Calculated properties

compound, functional, result
orthorhombic VB(111)/orthorhombic Ca₂SiO₄(100) interface, r²SCAN+rVV10, minimum interfacial distance 2.00 Å; interfacial dipole energy 2.71 eV
monoclinic Pt₅Se₄(001)/tetragonal InGaSb₂(100) [zincblende (110)] interface, r²SCAN+rVV10, minimum interfacial distance 2.63 Å; interfacial dipole energy 0.63 eV
I4/mmm In(001) on P-1 HfZrO4(001) [baddeleyite (001)], r²SCAN+rVV10, minimum interfacial distance 2.32 Å; interfacial dipole energy -0.21 eV
hexagonal LaZn₅(0001)/rhombohedral RhF₃(01-12) interface, r²SCAN+rVV10, minimum interfacial distance 2.24 Å; interfacial dipole energy -3.81 eV
cubic LaMg(100)/hexagonal BN(0001) interface, r²SCAN+rVV10, minimum interfacial distance 2.67 Å; interfacial dipole energy 0.25 eV
Fm-3m Ag(111) on P4/nmm Ba2OTe(001), r²SCAN+rVV10, minimum interfacial distance 3.03 Å; interfacial dipole energy 1.85 eV
hexagonal Nb₄AlC₃(0001)/trigonal Mg₃Sb₂(10-11) interface, r²SCAN+rVV10, minimum interfacial distance 2.80 Å; interfacial dipole energy 1.58 eV
P-6m2 WN(10-10) on C2/m CuNbO3(110), r²SCAN+rVV10, minimum interfacial distance 1.96 Å; interfacial dipole energy 0.42 eV
ε-Ni₃N(0001)/cubic CdS(111)A interface, r²SCAN+rVV10, minimum interfacial distance 2.11 Å; interfacial dipole energy -0.48 eV
Cu3Au-type NbIr₃(111)/trigonal HfS₂(0001) interface, r²SCAN+rVV10, minimum interfacial distance 2.31 Å; interfacial dipole energy 0.11 eV
tetragonal MoSi₂(001)/rhombohedral B₆P(10-11) interface, r²SCAN+rVV10, minimum interfacial distance 2.00 Å; interfacial dipole energy -1.22 eV
P42/mnm IrO2(100) on Pnma MoO3(100), r²SCAN+rVV10, minimum interfacial distance 1.84 Å; interfacial dipole energy -0.82 eV
CuAu-type NbIr(110)/monoclinic HfSe₃(001) interface, r²SCAN+rVV10, minimum interfacial distance 2.42 Å; interfacial dipole energy -0.28 eV
skutterudite IrSb₃(110)/cubic perovskite RbCaF₃(110) interface, r²SCAN+rVV10, minimum interfacial distance 2.09 Å
cubic CoSi₂(110)/cubic GaP(110) interface, r²SCAN+rVV10, minimum interfacial distance 2.27 Å; interfacial dipole energy 0.28 eV
I4/mcm Ta2Ni(211) on R-3m B6P(10-11), r²SCAN+rVV10, minimum interfacial distance 2.06 Å; interfacial dipole energy -0.95 eV
orthorhombic CuSe₂(101)/cubic GeTe(100) interface, r²SCAN+rVV10, minimum interfacial distance 2.74 Å; interfacial dipole energy 0.47 eV
L12 VRh₃(110)/cubic Cu₃NbS₄(110) interface, r²SCAN+rVV10, minimum interfacial distance 2.26 Å; interfacial dipole energy -1.73 eV
Pm-3m TbMg(100) on P21/c La2Si2O7(011), r²SCAN+rVV10, minimum interfacial distance 2.27 Å; interfacial dipole energy 2.98 eV
cubic YZn(110)/orthorhombic BaCu₂S₂(001) interface, r²SCAN+rVV10, minimum interfacial distance 2.37 Å; interfacial dipole energy -0.76 eV
tetragonal Nb₅Se₄(100)/orthorhombic BeSiN₂(010) interface, r²SCAN+rVV10, minimum interfacial distance 2.15 Å; interfacial dipole energy -0.71 eV
Pm-3m YPt3(110) on F-43m SiGe(110), r²SCAN+rVV10, minimum interfacial distance 2.24 Å; interfacial dipole energy 0.27 eV
hexagonal Co(0001)/orthorhombic P(010) interface, r²SCAN+rVV10, minimum interfacial distance 2.20 Å; interfacial dipole energy 0.38 eV
Fm-3m Ni(111) on P-3m1 HfS2(0001), r²SCAN+rVV10, minimum interfacial distance 2.10 Å; interfacial dipole energy -0.17 eV